Within DFT (r2SCAN), NaMgAu2In2 (P-3m1) is found to have a crystallographic density D_x of 8.835 g/cc, an average nearest-neighbor distance of 2.876 Å, a unit cell dimension a of 4.745 Å, a unit-cell parameter c of 6.466 Å and an average Na-site bond length (14 nearest neighbors) of 3.229 Å. Fe3PtNi2 (Cmmm) was studied in DFT (PBEsol), where its crystallographic density D_x equals 11.36 g/cc, its average nearest-neighbor distance equals 2.497 Å, its unit cell dimension a equals 3.607 Å, its lattice parameter b equals 10.71 Å, its unit-cell parameter c equals 3.633 Å and its average Ni-site bond length (12 nearest neighbors) equals 2.536 Å. Within DFT (r2SCAN), Li2TlGaTe4 (I-4) is found to have a crystallographic density D_x of 5.138 g/cc, an average nearest-neighbor distance of 2.695 Å, a unit cell dimension a of 6.441 Å, a unit-cell parameter c of 12.44 Å and an average Te-site bond length (4 nearest neighbors) of 2.760 Å. Within hybrid DFT (HSE06), In3AlSb3As (Cm) is found to have a crystallographic density D_x of 5.309 g/cc, an average nearest-neighbor distance of 2.628 Å, a unit cell dimension a of 8.951 Å, a lattice parameter b of 8.971 Å, a unit-cell parameter c of 7.730 Å and a conventional unit-cell parameter β of 125.1 °. Ga2SeI4 (I4/mmm) was studied in DFT (r2SCAN), where its crystallographic density D_x equals 4.571 g/cc, its average nearest-neighbor distance equals 3.005 Å, its unit cell dimension a equals 7.908 Å, its unit-cell parameter c equals 8.435 Å and its average Ga-site bond length (8 nearest neighbors) equals 3.502 Å. Li6PO5F (F-43m) was studied in DFT (r2SCAN), where its crystallographic density D_x equals 2.144 g/cc, its average nearest-neighbor distance equals 1.834 Å, its unit cell dimension a equals 8.101 Å and its average F-site bond length (12 nearest neighbors) equals 2.867 Å. zinc oxide (P3m1) was studied in hybrid DFT (HSE06), where its crystallographic density D_x equals 5.662 g/cc, its average nearest-neighbor distance equals 1.978 Å, its unit cell dimension a equals 3.235 Å, its unit-cell parameter c equals 26.34 Å and its average O-site bond length (4 nearest neighbors) equals 1.979 Å. Measurements on ZnO (hexagonal, P63mc) find a density of 5606 kg/m³, or 5.606 g/cm³ (293 K). Within DFT (r2SCAN), TaMoRu3Ag3 (P-6m2) is found to have a crystallographic density D_x of 12.26 g/cc, an average nearest-neighbor distance of 2.765 Å, a unit cell dimension a of 5.597 Å, a unit-cell parameter c of 4.512 Å and an average Ag-site bond length (12 nearest neighbors) of 2.788 Å. Within DFT (r2SCAN), K4Na3LiS2Se2 (Fmm2) is found to have a crystallographic density D_x of 2.390 g/cc, an average nearest-neighbor distance of 2.906 Å, a unit cell dimension a of 9.226 Å, a lattice parameter b of 9.230 Å, a unit-cell parameter c of 14.82 Å and an average distance from Li to its 4 nearest neighbors of 2.711 Å. Within hybrid DFT (HSE06), fluorite-type tin dioxide is found to have a crystallographic density D_x of 7.785 g/cc, an average nearest-neighbor distance of 2.186 Å, a unit cell dimension a of 5.047 Å and a minimum distance from Sn to any other atom of 2.186 Å. When SnO2 (P42/mnm) is measured, the density is 6.95 g/cm³ (298 K). Within DFT (r2SCAN), BaMg4Ga2Si (P4/mmm) is found to have a crystallographic density D_x of 3.489 g/cc, an average nearest-neighbor distance of 2.811 Å, a unit cell dimension a of 4.609 Å, a unit-cell parameter c of 9.008 Å and an average Ga-site bond length (5 nearest neighbors) of 2.776 Å. Within DFT (r2SCAN), LaY3C8 (Immm) is found to have a crystallographic density D_x of 4.701 g/cc, an average nearest-neighbor distance of 1.694 Å, a unit cell dimension a of 5.318 Å, a lattice parameter b of 6.288 Å, a unit-cell parameter c of 10.60 Å and an average distance from Y to its 10 nearest neighbors of 2.674 Å. W2Sn2Te5Se3 (Pm) was studied in rVV10, where its crystallographic density D_x equals 7.019 g/cc, its average nearest-neighbor distance equals 2.712 Å, its unit cell dimension a equals 6.328 Å, its lattice parameter b equals 3.686 Å, its unit-cell parameter c equals 15.04 Å and its conventional unit-cell parameter β equals 93.16 °. Ag2B (P-3m1) was studied in DFT (r2SCAN), where its crystallographic density D_x equals 8.912 g/cc, its average nearest-neighbor distance equals 2.424 Å, its unit cell dimension a equals 2.965 Å, its unit-cell parameter c equals 11.09 Å and its average Ag-site bond length (first coordination sphere) equals 2.843 Å. Within DFT (r2SCAN), SrZnGeS4 (I-4) is found to have a crystallographic density D_x of 3.507 g/cc, an average nearest-neighbor distance of 2.358 Å, a unit cell dimension a of 6.521 Å, a unit-cell parameter c of 7.883 Å and an average Sr-site bond length (4 nearest neighbors) of 3.068 Å. In the lab, SrZnGeS4 (orthorhombic, Fdd2) shows a density of 3.612 g/cm³ (X-ray density). Within hybrid DFT (HSE06), KBiIn2I5Cl (P1) is found to have a crystallographic density D_x of 4.103 g/cc, an average nearest-neighbor distance of 3.068 Å, a unit cell dimension a of 8.458 Å, a lattice parameter b of 8.694 Å, a unit-cell parameter c of 8.578 Å and an average Bi-site bond length (first coordination sphere) of 2.747 Å. Au2ZnGeTe2Se2 (P1) was studied in DFT (r2SCAN), where its crystallographic density D_x equals 7.122 g/cc, its average nearest-neighbor distance equals 2.471 Å, its unit cell dimension a equals 6.513 Å, its lattice parameter b equals 6.585 Å, its unit-cell parameter c equals 6.681 Å and its average Au-site bond length (4 nearest neighbors) equals 2.858 Å. YLaCu (Cmcm) was studied in DFT (r2SCAN), where its crystallographic density D_x equals 5.798 g/cc, its average nearest-neighbor distance equals 2.909 Å, its unit cell dimension a equals 3.946 Å, its lattice parameter b equals 18.73 Å, its unit-cell parameter c equals 4.517 Å and its average Y-site bond length (first coordination sphere) equals 3.085 Å. Within DFT (PBEsol), TaCuAg (P4/nmm) is found to have a crystallographic density D_x of 12.74 g/cc, an average nearest-neighbor distance of 2.709 Å, a unit cell dimension a of 2.779 Å, a unit-cell parameter c of 11.90 Å and an average Cu-site bond length (12 nearest neighbors) of 2.737 Å. W7Cu (C2/m) was studied in DFT (r2SCAN), where its crystallographic density D_x equals 18.07 g/cc, its average nearest-neighbor distance equals 2.702 Å, its unit cell dimension a equals 5.439 Å, its lattice parameter b equals 8.856 Å, its unit-cell parameter c equals 5.454 Å and its conventional unit-cell parameter β equals 109.1 °. Within DFT (r2SCAN), Ba2AlTaO6 (Fm-3m) (+0.5% uniaxial strain along [001]) is found to have a crystallographic density D_x of 7.563 g/cc, an average nearest-neighbor distance of 2.147 Å, a minimum first-shell distance around Ta of 2.013 Å, a first-shell Ta bond distance (max.) of 2.017 Å and an average lateral strain of -0.161 %. barium oxide (P63/m) was studied in DFT (r2SCAN), where its crystallographic density D_x equals 3.983 g/cc, its average nearest-neighbor distance equals 2.567 Å, its unit cell dimension a equals 10.03 Å, its unit-cell parameter c equals 4.401 Å and its minimum distance from Ba to any other atom equals 2.567 Å. When BaO (rock salt, Fm-3m) is measured, the density is 5.992 g/cm³ (298 K, X-ray density). HfS2 (Pbcn) was studied in DFT (r2SCAN), where its crystallographic density D_x equals 6.107 g/cc, its average nearest-neighbor distance equals 2.507 Å, its unit cell dimension a equals 5.743 Å, its lattice parameter b equals 7.224 Å, its unit-cell parameter c equals 6.360 Å and its average distance from Hf to its 6 nearest neighbors equals 2.540 Å. As measured, HfS2 (hexagonal, P-3m1) has a density of 6.03 g/cm³ (theoretical density). Within DFT (r2SCAN), BaMg2Sb2O8 (R-3) is found to have a crystallographic density D_x of 4.992 g/cc, an average nearest-neighbor distance of 1.993 Å, a unit cell dimension a of 5.193 Å, a unit-cell parameter c of 23.82 Å and an average Sb-site bond length (4 nearest neighbors) of 1.881 Å. MgCdSn2O6 (Pm) was studied in DFT (r2SCAN), where its crystallographic density D_x equals 5.550 g/cc, its average nearest-neighbor distance equals 2.031 Å, its unit cell dimension a equals 5.576 Å, its lattice parameter b equals 3.245 Å, its unit-cell parameter c equals 8.196 Å and its conventional unit-cell parameter β equals 108.5 °. Ti2PtCuAl4 (Amm2) was studied in DFT (r2SCAN), where its crystallographic density D_x equals 6.207 g/cc, its average nearest-neighbor distance equals 2.502 Å, its unit cell dimension a equals 6.408 Å, its lattice parameter b equals 4.033 Å, its unit-cell parameter c equals 9.571 Å and its average Ti-site bond length (13 nearest neighbors) equals 2.959 Å. Hf3SnO8 (C2/m) was studied in hybrid DFT (HSE06), where its crystallographic density D_x equals 8.688 g/cc, its average nearest-neighbor distance equals 2.073 Å, its unit cell dimension a equals 9.637 Å, its lattice parameter b equals 6.435 Å, its unit-cell parameter c equals 4.821 Å and its conventional unit-cell parameter β equals 90.32 °. Within DFT (r2SCAN), Ta2W2Ti (C2/m) is found to have a crystallographic density D_x of 15.37 g/cc, an average nearest-neighbor distance of 2.776 Å, a unit cell dimension a of 13.34 Å, a lattice parameter b of 4.541 Å, a unit-cell parameter c of 2.796 Å and a conventional unit-cell parameter β of 97.48 °. Pd3Cu (I4/mmm) was studied in DFT (r2SCAN), where its crystallographic density D_x equals 11.23 g/cc, its average nearest-neighbor distance equals 2.695 Å, its unit cell dimension a equals 3.811 Å, its unit-cell parameter c equals 7.795 Å and its average Pd-site bond length (12 nearest neighbors) equals 2.715 Å. Within DFT (r2SCAN), Mg2Hg5STe6 (R3m) is found to have a crystallographic density D_x of 6.548 g/cc, an average nearest-neighbor distance of 2.751 Å, a unit cell dimension a of 4.574 Å, a unit-cell parameter c of 77.64 Å and an average Hg-site bond length (4 nearest neighbors) of 2.812 Å. Sc3CdGa2 (P4/mmm) was studied in DFT (r2SCAN), where its crystallographic density D_x equals 5.449 g/cc, its average nearest-neighbor distance equals 2.913 Å, its unit cell dimension a equals 3.373 Å, its unit-cell parameter c equals 10.36 Å and its average Cd-site bond length (8 nearest neighbors) equals 3.040 Å. TaNb2V2 (Cm) was studied in DFT (r2SCAN), where its crystallographic density D_x equals 9.597 g/cc, its average nearest-neighbor distance equals 2.686 Å, its unit cell dimension a equals 10.08 Å, its lattice parameter b equals 3.187 Å, its unit-cell parameter c equals 7.084 Å and its conventional unit-cell parameter β equals 134.6 °.